First-principles data

Calculations on dissolved Ta in WSi2 (I4/mmm) (rich limits set by the pure elements or spontaneous vacancies, ignoring other compounds) with RPBE on r2SCAN geometries (remark: not checked against measurements; may not be converged with the cell's size; this route is in doubt) yield an equilibrium activation energy for diffusion by the interstitial mechanism, relative to its most stable site (W-rich limit) of 9.72 eV and an equilibrium activation energy for diffusion by the interstitial mechanism, relative to its most stable site (Si-rich limit) of 10.63 eV. Calculations on Sn dissolved in ZrN (Fm-3m, #225) (rich limits from the elemental reference phases or the onset of spontaneous vacancy formation, neglecting secondary compound phases) with RPBE on r2SCAN geometries (remark: not checked against measurements) yield an equilibrium activation energy for diffusion by the interstitial mechanism, relative to its most stable site (Zr-rich limit) of 9.00 eV and an equilibrium activation energy for diffusion by the interstitial mechanism, relative to its most stable site (N-rich limit) of 10.97 eV. With PBEsol on r2SCAN geometries, we obtain for Au dissolved in Ta<sub>2</sub>N (P-31m, #162) (rich limits from the elemental reference phases or the onset of spontaneous vacancy formation, neglecting secondary compound phases) (remark: not checked against measurements) an equilibrium activation energy for diffusion by the interstitial mechanism, relative to its most stable site (Ta-rich limit) of 5.32 eV and an equilibrium activation energy for diffusion by the interstitial mechanism, relative to its most stable site (N-rich limit) of 6.90 eV. With optB86b-vdW on r2SCAN geometries, we obtain for dissolved Cu in Mo2N (I41/amd) (rich limits set by the pure elements or spontaneous vacancies, ignoring other compounds) (remark: not checked against measurements; the host's order may not be its lowest; the perfect host can distort, which makes this less sure; a lower, rearranged form of the interstitial may be missing; this route is in doubt) an equilibrium activation energy for diffusion by the interstitial mechanism, relative to its most stable site (Mo-rich limit) of 4.83 eV and an equilibrium activation energy for diffusion by the interstitial mechanism, relative to its most stable site (N-rich limit) of 5.08 eV. With PBEsol on r2SCAN geometries, we obtain for Co dissolved in WN (Pm-3m, #221) (rich limits from the elemental reference phases or the onset of spontaneous vacancy formation, neglecting secondary compound phases) (remark: not checked against measurements; this route is in doubt) an equilibrium activation energy for diffusion by the interstitial mechanism, relative to its most stable site (W-rich limit) of 5.48 eV and an equilibrium activation energy for diffusion by the interstitial mechanism, relative to its most stable site (N-rich limit) of 5.48 eV. With RPBE on r2SCAN geometries, we obtain for Ge dissolved in TiSi<sub>2</sub> (Fddd, #70) (rich limits from the elemental reference phases or the onset of spontaneous vacancy formation, neglecting secondary compound phases) (remark: not checked against measurements) an equilibrium activation energy for diffusion by the interstitial mechanism, relative to its most stable site (Ti-rich limit) of 3.77 eV and an equilibrium activation energy for diffusion by the interstitial mechanism, relative to its most stable site (Si-rich limit) of 3.00 eV. Calculations on Ru dissolved in Nb<sub>4</sub>N<sub>3</sub> (I4/mmm, #139) (rich limits from the elemental reference phases or the onset of spontaneous vacancy formation, neglecting secondary compound phases) with RPBE on r2SCAN geometries (remark: not checked against measurements) yield an equilibrium activation energy for diffusion by the interstitial mechanism, relative to its most stable site (Nb-rich limit) of 5.96 eV and an equilibrium activation energy for diffusion by the interstitial mechanism, relative to its most stable site (N-rich limit) of 7.33 eV. With PBEsol on r2SCAN geometries, we obtain for Mo dissolved in W<sub>2</sub>C (P-31m, #162) (rich limits from the elemental reference phases or the onset of spontaneous vacancy formation, neglecting secondary compound phases) (remark: not checked against measurements) an equilibrium activation energy for diffusion by the interstitial mechanism, relative to its most stable site (W-rich limit) of 7.00 eV and an equilibrium activation energy for diffusion by the interstitial mechanism, relative to its most stable site (C-rich limit) of 7.11 eV.